sapphire (alumina), Mg-Ge pair (Mg(Al)–Ge(Al)) by HSE06 hybrid DFT (remark: some electrons of Ge_Al–Mg_Al(-3) may be the host's own) → transition level above valence band (-2/-3) 8.07 eV, transition level below conduction band (-2/-3) 0.03 eV